Computed values

Pt2CuAl (#123), (1 0 1) slab; r²SCAN; work function 4.84 eV
Li4CaGd2Al2N6 (#12); r²SCAN (remark: the magnetic order is undecided); magnetic moment 0.00 μB per atom
La6(NH2)2As5 (#12); r2SCAN+D4; formation energy -1.29 eV per atom
LiCa6LaTi8O24 (Pm), (10-1) surface; r²SCAN; surface energy 1.16 J/m²
GdYFeSc3O6(O2)3 (#1); HSE; calculated band gap 3.72 eV
SbAsOSeS (#14); r2SCAN+D4; magnetic moment 0.00 μB per atom
HfSnSe3 (Pnma); r2SCAN+rVV10; magnetic moment 0.00 μB per atom
Cu4MgBeSi2Te8 (#81), (1 0 2) slab; r2SCAN+rVV10 (remark: may be polar); surface energy 0.56 J/m²